Computed values

Within RPBE//rev-vdW-DF2, acac loss from adsorbed Ru(acac)2(CO)2, giving Ru(acac)(CO)2* and acac*, over Ru(10-15) at a precoverage of 5.9 NH per nm² (1.69 nm² cell, acac: acetylacetonate) (remark: the layer rearranges into a higher form than its reference, and a lower one may exist; the search may have missed a lower arrangement of the layer; DFT didn't follow the whole path) is found to have an energy of the activated complex relative to the reactant in the gas phase of 1.55 eV.

SiCl4* dissociation into SiCl3* and Cl* on the Si-terminated (112) surface of tetragonal WSi2 with 2.4 preadsorbed O atoms per nm² (surface cell area 1.24 nm²) was studied in optB88-vdW//rev-vdW-DF2 (remark: the same calculation in rev-vdW-DF2 missed its lab check on clean surfaces' barriers; the layer has a lower arrangement that the search missed; counts from the reactant's rearranged layer; the top may be too high, as its layer is in a higher form than the reactant's), where its energy of the activated complex relative to the reactant in the gas phase equals 0.42 eV.

Within RPBE//rev-vdW-DF2, the reaction Si2Cl6* → 2 SiCl3* on Si-terminated NiSi2(111) precovered with 5.2 CH2CHCH2 per nm² (surface cell area 1.15 nm²) (remark: the layer has a lower arrangement that the search missed; the barrier may be too high, as the path starts above the reactants' lowest state; the surface itself rearranges; the layer rearranges into a higher form than its reference, and a lower one may exist; the search may have missed a lower arrangement of the layer; the barrier may be too low, as DFT didn't follow the whole path) is found to have an energy of the activated complex relative to the reactant in the gas phase of 8.92 eV.

Within rev-vdW-DF2, N2H4* dissociation to 2 NH2* on Ir(111) pre-covered with 7.8 F atoms/nm² (surface cell area 1.03 nm²) (remark: this method missed its lab check on clean surfaces' barriers; any barrier to entering the layer is left out) is found to have an energy of the activated complex relative to the reactant in the gas phase of -3.11 eV.

Rh(CH2CHCH2)3* → Rh(CH2CHCH2)2(CH2CHCH)* + H* on Rh(211) precovered with 11.2 H/nm² (surface cell area 1.78 nm²) was studied in RPBE//rev-vdW-DF2 (remark: any barrier to entering the layer is left out; only an estimate, as no saddle converged), where its energy of the activated complex relative to the reactant in the gas phase equals 0.81 eV.

Within optB88-vdW//rev-vdW-DF2, the reaction CoCp(CO)2* → Co(cyclo[CCHCHCHCH])(CO)2* + H* on Co/Si-terminated CoSi(100) precovered with 2.6 N(CH3)2 per nm² (surface cell area 1.56 nm²) (remark: the same calculation in rev-vdW-DF2 missed its lab check on clean surfaces' barriers) is found to have an energy of the activated complex relative to the reactant in the gas phase of -1.58 eV and a transition-state energy relative to that on the clean surface, both referenced to the gas phase of 0.45 eV.

the reaction Ti(N(CH3)2)2Cl2* → Ti(N(CH3)2)2Cl* + Cl* on Al-terminated Al3Ti(110) precovered with 7.1 CH3 per nm² (surface cell area 1.4 nm²) was studied in optB88-vdW//rev-vdW-DF2 (remark: the same calculation in rev-vdW-DF2 missed its lab check on clean surfaces' barriers; the layer has a lower arrangement that the search missed; the layer rearranges into a higher form than its reference, and a lower one may exist; the search may have missed a lower arrangement of the layer; the layer is metastable; any barrier to entering the layer is left out; only an estimate, as no saddle converged), where its energy of the activated complex relative to the reactant in the gas phase equals 0.10 eV.

the surface reaction RuCl4* → RuCl3* + Cl* on the (110) face of CsCl-type RuSi with mixed Ru–Si termination and 4.1 preadsorbed N(CH3)2 per nm² (surface cell area 0.97 nm²) was studied in optB88-vdW//rev-vdW-DF2 (remark: the same calculation in rev-vdW-DF2 missed its lab check on clean surfaces' barriers; the saddle has no imaginary mode on a rigid slab; the surface itself rearranges; the layer rearranges into a higher form than its reference, and a lower one may exist; any barrier to entering the layer is left out), where its energy of the activated complex relative to the reactant in the gas phase equals -1.30 eV.

the elementary step Nb(CH3)3Cl2* → Nb(CH2)(CH3)2Cl2* + H* on the Si termination of NbSi2(10-12) at 5.2 nm⁻² I precoverage (surface cell area 1.53 nm²) was studied in RPBE//rev-vdW-DF2, where its energy of the activated complex relative to the reactant in the gas phase equals 2.14 eV.

Ni(iPr-amd)2* -> Ni(CH3CH(CH3)NC(CH3)NC(CH3)CH3)(iPr-amd)* + H* on NiAl(110) (Al/Ni termination) precovered with 7.3 CH3 per nm² (1.64 nm² cell, iPr-amd: N,N'-diisopropylacetamidinate) was studied in RPBE//rev-vdW-DF2, where its energy of the activated complex relative to the reactant in the gas phase equals 2.64 eV.

Within rev-vdW-DF2, Si2Cl6* → SiCl2SiCl3* + Cl* on Si-terminated tetragonal MoSi2(112) with 16.9 preadsorbed Si atoms/nm² (surface cell area 1.24 nm²) (remark: this method missed its lab check on clean surfaces' barriers; the layer has a lower arrangement that the search missed; the surface itself rearranges; counts from the reactant's rearranged layer; DFT didn't follow the whole path) is found to have an energy of the activated complex relative to the reactant in the gas phase of -0.44 eV.

the reaction Co(tmeda)Cl2* → Co(CH3N(CH2)CH2CH2N(CH3)CH3)Cl2* + H* on Si-terminated CoSi2(111) precovered with 6.1 Co per nm² (1.49 nm² cell, tmeda: tetramethylethylenediamine) was studied in r²SCAN+rVV10//rev-vdW-DF2 (remark: the same calculation in rev-vdW-DF2 missed its lab check on clean surfaces' barriers; the barrier may be too high, as the path starts above the reactants' lowest state; may include the slab's own magnetism), where its energy of the activated complex relative to the reactant in the gas phase equals -1.28 eV.

Within rev-vdW-DF2, Si3H8* → SiH3SiHSiH3* + H* on NiSi(111), Ni/Si termination, 1.9 OCH(CH3)CH2NMe2 per nm² precoverage (1.54 nm² cell, dmap: 1-dimethylamino-2-propoxide) (remark: this method missed its lab check on clean surfaces' barriers; the layer has a lower arrangement that the search missed; any barrier to entering the layer is left out) is found to have an energy of the activated complex relative to the reactant in the gas phase of -0.43 eV.

the forward step from cyclo[CH2CHCHCH2CHCHCHCH]* to cyclo[CCH2CHCHCHCHCH2CH]* + H* on the Al/Cu-terminated (101) surface of θ-CuAl2 was studied in r²SCAN+rVV10//rev-vdW-DF2 (remark: the same calculation in rev-vdW-DF2 missed its lab check), where its energy of the activated complex relative to the reactant in the gas phase equals -0.16 eV.

Within optB88-vdW//rev-vdW-DF2, scission of surface-bound SiH2(CH3)2 into surface-bound SiH2CH3 and CH3 on Pt(111) (remark: the same calculation in rev-vdW-DF2 missed its lab check; the path may rise further; it probably has a faster way to split; only an estimate, as no saddle converged; a reactant or product has no intact minimum; further bonds break past the saddle) is found to have an energy of the activated complex relative to the reactant in the gas phase of -0.20 eV.

Within RPBE//rev-vdW-DF2, the reaction SiBrCl3* → SiCl3* + Br* on Si-terminated ZrSi2(021) (axes c < a < b) (remark: DFT didn't follow the whole path) is found to have an energy of the activated complex relative to the reactant in the gas phase of 0.87 eV.

Within RPBE//rev-vdW-DF2, MoOCl3* → MoOCl2* + Cl* on Mo(110) already carrying 3.6 × 10¹⁴ C2H5/cm² (surface cell area 1.12 nm²) (remark: the layer rearranges into a higher form than its reference, and a lower one may exist; further bonds break past the saddle) is found to have an energy of the activated complex relative to the reactant in the gas phase of -1.85 eV and a transition-state energy relative to that on the clean surface, both referenced to the gas phase of 1.16 eV.

Within r²SCAN+rVV10//rev-vdW-DF2, the reaction RhCl(CO)2* → RhCl(CO)* + CO* on Si-terminated MnP-type RhSi(011) (axes b < a < c) precovered with 12.6 H per nm² (surface cell area 1.58 nm²) (remark: the same calculation in rev-vdW-DF2 missed its lab check on clean surfaces' barriers; the barrier may be too high, as the path starts above the reactants' lowest state; the saddle has no imaginary mode on a rigid slab; the layer rearranges into a higher form than its reference, and a lower one may exist) is found to have an energy of the activated complex relative to the reactant in the gas phase of -1.09 eV and a transition-state energy relative to that on the clean surface, both referenced to the gas phase of 2.19 eV.

the reaction Ni(CH2CHCH2)(Cp)* → Ni(CH2CCH2)(Cp)* + H* on Ni-terminated δ-Ni2Si(100) (axes b < a < c) precovered with 1.9 CH2CHCH2 per nm² (surface cell area 1.05 nm²) was studied in optB88-vdW//rev-vdW-DF2 (remark: the same calculation in rev-vdW-DF2 missed its lab check on clean surfaces' barriers; the layer rearranges into a higher form than its reference, and a lower one may exist; close to its periodic image, so may depend on the cell's size; DFT didn't follow the whole path), where its energy of the activated complex relative to the reactant in the gas phase equals -0.69 eV.

the reaction Rh(CH2CHCH2)(CO)2* → Rh(CH2CHCH2)(CO)* + CO* on Al/Rh-terminated RhAl(110) precovered with 4.0 C2H5 per nm² (1.01 nm² cell) was studied in rev-vdW-DF2 (remark: this method missed its lab check on clean surfaces' barriers), where its energy of the activated complex relative to the reactant in the gas phase equals -2.15 eV and its transition-state energy relative to that on the clean surface, both referenced to the gas phase equals 0.53 eV.

Within rev-vdW-DF2, the reaction SiH3CH3* → SiH2CH3* + H* on Si-terminated IrSi(011) (axes b < a < c) precovered with 2.5 CH2CHCH2 per nm² (surface cell area 1.57 nm²) (remark: this method missed its lab check on clean surfaces' barriers; any barrier to entering the layer is left out) is found to have an energy of the activated complex relative to the reactant in the gas phase of -0.07 eV.

Within optB88-vdW//rev-vdW-DF2, the elementary step Al(CH3)3* → Al(CH3)2* + CH3* over the Al termination of Al3Ta(110) in the presence of preadsorbed chlorine (8.6 atoms/nm²) (surface cell area 1.4 nm²) (remark: the same calculation in rev-vdW-DF2 missed its lab check on clean surfaces' barriers; the layer has a lower arrangement that the search missed; the surface itself rearranges; counts from the reactant's rearranged layer; the top may be too high, as its layer is in a higher form than the reactant's; may include a further rebuilding of the surface; any barrier to entering the layer is left out; only an estimate, as no saddle converged) is found to have an energy of the activated complex relative to the reactant in the gas phase of 0.14 eV.

the reaction TaCl5* → TaCl4* + Cl* on Si-terminated TaSi2(10-12) precovered with 11.8 Si per nm² (1.53 nm² cell) was studied in rev-vdW-DF2 (remark: this method missed its lab check on clean surfaces' barriers), where its energy of the activated complex relative to the reactant in the gas phase equals -1.21 eV and its transition-state energy relative to that on the clean surface, both referenced to the gas phase equals 0.32 eV.

the reaction Si2H6* → SiH3SiH2* + H* on Si-terminated PtSi(011) (axes b < a < c) precovered with 4.4 PF3 per nm² (surface cell area 1.58 nm²) was studied in optB88-vdW//rev-vdW-DF2 (remark: the same calculation in rev-vdW-DF2 missed its lab check on clean surfaces' barriers; the layer has a lower arrangement that the search missed; the barrier may be too high, as the path starts above the reactants' lowest state; counts from the reactant's rearranged layer; the top may be too high, as its layer is in a higher form than the reactant's; the search may have missed a lower arrangement of the layer), where its energy of the activated complex relative to the reactant in the gas phase equals 1.01 eV and its transition-state energy relative to that on the clean surface, both referenced to the gas phase equals 1.13 eV.